Computed values

We ran PET-OMat-S (machine-learned potential) on MnAu5 in Amm2 (remark: not the ground state) and found that its bulk modulus is 122 GPa.